DFT results

| Formula | Case | Functional | Remark | Calculated band gap [eV] |
|---|---|---|---|---|
| IrMnCrSi | thin film exposing the (110) face, thickness ≈ 8 Å, V substituted for the outermost Cr | DFT (PBEsol) | doubtful | 0.00 |